First-principles data

[r²SCAN] ordered MgTe0.5Se0.5 (P-4m2): shear modulus = 15 GPa, Young modulus = 41 GPa
[r²SCAN] AgZn2GaSe4 (I-42m): shear modulus = 24 GPa, Young modulus = 63 GPa
[r²SCAN] Pt5SiSb (P4/mmm): shear modulus = 25.7 GPa, Young modulus = 74 GPa
[r²SCAN] Y2CuSe (R-3m): shear modulus = 35 GPa, Young modulus = 90 GPa